RPBE//rev-vdW-DF2 run on MoO(CH3)(a) → MoO(a) + CH3(a) on the molybdenum (110) surface (remark: this method puts whole depositions too far uphill) finished: ΔE of reaction with adsorbates at infinite separation = 0.16 eV
r2SCAN+rVV10 run on InGaZnO4 in the amorphous state, reaction Ga-O + HF → Ga-F + H-O of one molecule with one Ga-O bond, at one 2 Å bond of the attacked GaO5 unit, selected for low transition-state energy, the leaving O bound to 2 Ga and 2 In at 93°, 100° and 121° from the bond (remark: this method missed its lab check on reaction energies; a learned potential made the glass; other bonds change too; the search is unsure in glasses with a metal; the molecule splits at another bond first; the attacked bond doesn't fully break) finished: energy change on reaction, starting from the free gas and the gas-free glass (negative when favoured) = -1.11 eV
rev-vdW-DF2 run on *Ta(NH2)Br + *H → *Ta(NH2) + *HBr step over N-terminated ε-phase TaN(10-11) (remark: this method puts whole depositions too far uphill) finished: ΔE of reaction with adsorbates at infinite separation = 2.87 eV
optB88-vdW//r2SCAN+rVV10 run on clean (0001) facet of Ru, reaction MoOF4 → MoF4* + O*, in-plane cell area 1.01 nm² (remark: not checked against measurements; a structure isn't fully relaxed; its electronic state is in doubt) finished: reaction energy from the separated reactants to the adsorbed products = -1.67 eV